SnS (P3m1, trigonal) (under biaxial strain of +1.5% in the (0001) plane, other dimensions fixed) was studied in DFT (LDA) (remark: doubtful: it relaxed to a cell whose proportions differ from the given one's by over 8%), where its strain-induced change in total energy equals 2.565 meV/atom and its average in-plane stress (tensile positive) equals 0.548 GPa.
Within PBEsol+D3(BJ), chalcopyrite AgInTe2 (ε_[110] = +2.25%, uniaxial) is found to have a strain-induced change in total energy of 1.961 meV/atom and a uniaxial tensile stress (negative in compression) of 0.878 GPa.
Pb6CdSTe6 (R3m) (+1.5% biaxial strain in the (0001) plane) was studied in DFT (r2SCAN), where its strain-induced change in total energy equals 2.955 meV/atom and its average in-plane stress (tensile positive) equals 0.956 GPa.
Ba2SrAs2 (P-3m1) (-1.5% biaxial strain in the (0001) plane) was studied in DFT (LDA), where its strain-induced change in total energy equals 3.417 meV/atom and its average in-plane stress (tensile positive) equals -1.008 GPa.
Within PET-OMat-S (machine-learned potential), ceria (CeO2) (Fm-3m, cubic) (under +3% shear between [001] and [110]) is found to have a strain-induced change in total energy of 1.907 meV/atom and a τ_shear of 1.480 GPa.
Within DFT-PBEsol, Hf3ZrO8 (P-4m2, tetragonal) (-2.25% biaxial strain parallel to (100)) is found to have a strain-induced change in total energy of 11.31 meV/atom and an average in-plane stress (tensile positive) of -7.656 GPa.
Within PET-OMat-S (machine-learned potential), Sc3Zr2TiCo6 (Cmmm) (+2.4% biaxial strain in the (001) plane, other dimensions held) is found to have a strain-induced change in total energy of 15.05 meV/atom and an average in-plane stress (tensile positive) of 6.279 GPa.
Ba2Pd2SiGe5 (Amm2, orthorhombic) (under +3.6% shear between [010] and [100]) was studied in DFT (r2SCAN) (remark: doubtful), where its strain-induced change in total energy equals 1.782 meV/atom.
Within PET-OMAD-S (machine-learned potential), CsTiO6Cl (P312, trigonal) (under biaxial strain of +2.4% in the (0001) plane, other dimensions fixed) is found to have a strain-induced change in total energy of 13.45 meV/atom and an average in-plane stress (tensile positive) of 5.657 GPa.
W2SO5 (P4mm, tetragonal) (+1% biaxial strain parallel to (110)) was studied in DFT-PBEsol (remark: doubtful: it relaxed to a cell whose proportions differ from the given one's by over 8%), where its strain-induced change in total energy equals 2.216 meV/atom and its average in-plane stress (tensile positive) equals 1.946 GPa.
MgTiIrGa (F-43m, cubic) (ε_[111] = +2%, uniaxial) was studied in DFT (r2SCAN), where its strain-induced change in total energy equals 4.678 meV/atom and its uniaxial tensile stress (negative in compression) equals 5.044 GPa.
Within WC, LaNbO4 (I41/a) (-0.8% biaxial strain in the (001) plane) is found to have a strain-induced change in total energy of 1.444 meV/atom and an average in-plane stress (tensile positive) of -2.075 GPa.